Computed values

1. a-InGaZnO (In:Ga:Zn = 1:3:2), O atom (bonded to 2 In and 2 Ga; to 1 In and 2 Ga without the defect; 3.92 Å from the defect) at an O vacancy holding one H (charge +1; as H on metal; the missing O was bonded to 3 Ga; nearest metals Ga at 1.7 Å, Ga at 2.0 Å, Ga at 2.2 Å, Ga at 3.5 Å and Ga at 3.5 Å): HSE06 on r²SCAN geometries (remark: such values missed their lab check; a learned potential made the glass) ¹⁷O NMR quadrupolar coupling parameter C_Q 2.28 MHz
2. a-InGaZnO4 (cooling rate 270 K/ps), O atom (bonded to 2 In and 2 Zn; 3.19 Å from the defect) at an O vacancy (charge 0; the missing O was bonded to 1 In, 1 Ga and 1 Zn; nearest metals Ga at 1.6 Å, In at 2.4 Å, Zn at 2.5 Å, Zn at 2.8 Å and In at 3.0 Å): HSE06 on r²SCAN geometries (remark: such values missed their lab check; a learned potential made the glass; it may ionize in a larger cell) ¹⁷O NMR quadrupolar coupling parameter C_Q -3.37 MHz
3. a-InGaZnO (In:Ga:Zn = 10:1:1), O atom (bonded to 2 In and 1 Ga; 3.07 Å from the defect) at an O vacancy (charge 0; the missing O was bonded to 3 In; nearest metals In at 1.7 Å, In at 2.1 Å, In at 2.1 Å, In at 3.1 Å and In at 3.6 Å): HSE06 on r²SCAN geometries (remark: such values missed their lab check; a learned potential made the glass) ¹⁷O NMR quadrupolar coupling parameter C_Q 5.22 MHz
4. amorphous In-Ga-Zn oxide (In:Ga:Zn = 4:1:1), O atom (bonded to 2 In and 2 Zn; 2.77 Å from the defect) at interstitial H (charge -1; as H on metal; nearest metals In at 1.9 Å, In at 2.2 Å, In at 2.5 Å, In at 2.6 Å and Zn at 3.2 Å): LAK on r²SCAN geometries (remark: such values missed their lab check; a learned potential made the glass; usually not the lowest form at this charge; includes a lasting rearrangement of the glass; the sign means little, as η is near 1) ¹⁷O NMR quadrupolar coupling parameter C_Q 2.27 MHz